Computed values

crystal; symmetry; method; best power factor with holes, as a mean over directions, by a model fitted to full matrix elements [μW/(cm K²)]; best power factor with electrons, as a mean over directions, by a model fitted to full matrix elements [μW/(cm K²)]
DyAlO3; Pnma; a model fitted to full electron-phonon transport (PBEsol, on bands fitted to HSE06's); 8.1; 2.7